DFT results

C₂₂H₂₄N₄O₈ in P1̄, triclinic; r²SCAN with spin–orbit coupling; spin-orbit-induced spin splitting in the valence band 0.00 meV; valence-band spin-splitting constant 0.00 eV Å; CB spin splitting 0.00 meV; linear spin-splitting coefficient of the conduction band 0.00 eV Å
LaYTe3 in Cmcm; r²SCAN+rVV10; m_e* along a 0.37 m0; effective electron mass in the c direction 0.69 m0; electron effective mass along [010] 0.86 m0
TlMo₂O₂Cl₇ in Pmmn, orthorhombic; r²SCAN+U+rVV10; oxygen 2p occupation number per atom 4.4; centre of gravity of the occupied O 2p states with respect to the top of the valence band -4.00 eV; chlorine 3p occupation number per atom 5.3; centre of gravity of the occupied Cl 3p states with respect to the top of the valence band -2.30 eV
CoNiPt₂ in Pmmm, orthorhombic; r2SCAN; magnitude of the Co spin magnetic moment with spin-orbit coupling 2.22 μ_B; magnitude of the Ni spin magnetic moment with spin-orbit coupling 0.93 μ_B; magnitude of the Pt spin magnetic moment with spin-orbit coupling 0.38 μ_B; net spin moment μ_S from a spin-orbit calculation 3.69 μB per formula unit
Sc₅Mg₂Cu₂In in P4/mbm, tetragonal; r2SCAN; Im ε_inter at ħω = 3 eV 8.6; Im ε_inter at ħω = 5 eV 9.3
Mg₂FeGe₂ in C2/m, monoclinic; r2SCAN; Fe 3d projected DOS at the Fermi level (states/eV per Fe atom) 0.75; Ge 4s projected DOS at the Fermi level (states/eV per Ge atom) 0.024; Ge 4p projected DOS at the Fermi level (states/eV per Ge atom) 0.25
Hf2PdPt9 in P4/mmm; r2SCAN; worst-axis resistivity scaling figure of merit ρ_0 × λ 21.5 ×10⁻¹⁶ Ω m²
Sc₂RhGa in Fm3̄m, cubic; r2SCAN; average Bader charge of Sc 1.53 e; average Bader charge of Rh -1.92 e; average Bader charge of Ga -1.14 e
cesium bismuth bromide perovskite; r²SCAN+rVV10; centre of gravity of the occupied Br 4p states with respect to the top of the valence band -1.59 eV
SrMgCu₂ in Pmmn, orthorhombic; r2SCAN; copper 3d occupation number per atom 9.9; band center ε_3d − E_F of occupied Cu states -3.03 eV
BaEuI₂Br₂ in P2/c, monoclinic; r²SCAN+rVV10; average Bader charge of Ba 1.55 e; average Bader charge of Eu 1.52 e; average Bader charge of I -0.74 e; average Bader charge of Br -0.80 e
Fr₂LiBiBr₆ in Fm3̄m, cubic; r²SCAN+rVV10; frequency of the uppermost Br NQR line 87.1 MHz
La₂RhPt₄Ga₃ in P4̄m2, tetragonal; r2SCAN; density of states at the Fermi level 0.68 per eV per atom
Rb₂PuO₂Cl₄ in C2/m, monoclinic; r²SCAN+U; rubidium 4p occupation number per atom 6.0; centre of gravity of the occupied Rb 4p states with respect to the top of the valence band -8.61 eV; plutonium 6d occupation number per atom 1.7; centre of gravity of the occupied Pu 6d states with respect to the top of the valence band -3.03 eV; plutonium 5f occupation number per atom 4.9; centre of gravity of the occupied Pu 5f states with respect to the top of the valence band -2.02 eV
CaYSc₂S₄ in P2/m, monoclinic; r2SCAN; Im ε_inter at ħω = 0.5 eV 43; Im ε_inter at ħω = 0.75 eV 16; Im ε_inter at ħω = 1 eV 5.6; Im ε_inter at ħω = 1.25 eV 3.1; Im ε_inter at ħω = 1.5 eV 2.3; Im ε_inter at ħω = 2 eV 1.6
Co₃Se₄O₁₀Cl₂ in C2/m, monoclinic; r²SCAN+U; energy above the ground-state hull 0.0 meV/atom; D_calc 4.21 g/cc
GeVSe₃ in P2₁/m, monoclinic; r²SCAN+rVV10; largest on-site spin moment (sphere-integrated) 1.79 μ_B
MgP4O6Cl10 in P-1; r²SCAN+rVV10 shifted to the HSE06 gap; refractive index n for 589 nm light polarised nearly normal to the b–c plane 1.64; n (λ = 589 nm, E at 9° to b) 1.67; n at 589 nm along the indicatrix axis 12° from the crystallographic c axis 1.67
Cu₆GaO₈Br in Fm3̄m, cubic; r2SCAN; electron effective mass m_n* (density of states) 1.9 m0; CB effective density of states at 300 K 6.8e+19 per cm³; energy offset of the next same-spin conduction band 0.20 eV; m_h 4.5 m0; effective hole mass for density of states calculations 10 m0; N_v at 300 K 8.1e+20 per cm³
La₂Ni₃ZnP₄ in P4̄m2, tetragonal; r2SCAN; lanthanum 5d occupation number per atom 2.4; lanthanum 4f occupation number per atom 0.3; band center ε_4f − E_F of occupied La states -2.27 eV; nickel 3d occupation number per atom 8.9; band center ε_3d − E_F of occupied Ni states -2.42 eV; zinc 3d occupation number per atom 9.9
SrCu₂ in P6/mmm, hexagonal; r2SCAN; plasma frequency 5.26 eV; √⟨v_F²⟩ 8.02 ×10⁵ m/s; bulk resistivity × electron mean free path 14.7 ×10⁻¹⁶ Ω m²; minimum plasma energy ħω_p 4.31 eV; largest principal value of ω_p 5.68 eV; resistivity–mean free path product along the best axis 12.8 ×10⁻¹⁶ Ω m²
YScBr6 in C2; r²SCAN with spin–orbit coupling; spin-orbit-induced spin splitting in the valence band 0.00 meV; CB spin splitting 0.00 meV
Y₃Pd₂Zn₇ in R3̄m, rhombohedral; r2SCAN; rigidity modulus 35.2 GPa; elastic modulus 93.6 GPa; Poisson ratio 0.33; D_calc 7.26 g/cc; incompressibility K 90.8 GPa; universal elastic anisotropy (A_U) 0.13
Sc₄NiRh₂Zn in R3̄m, rhombohedral; r2SCAN; density of states at the Fermi level 0.56 per eV per atom